Mg2Cd3STe4 in Cm was studied in vdW-DF2, where its electron effective mass m* equals 0.11 m_e.